DFT results

TaWSi4 (space group Cmmm), -1.5% uniaxial strain along [001] by GGA-PBEsol -> electronic density of states near the Fermi level (within about 0.2 eV) 0.240 states/eV per atom, strain energy 4.445 meV atom⁻¹, uniaxial stress (tension positive) -6.749 GPa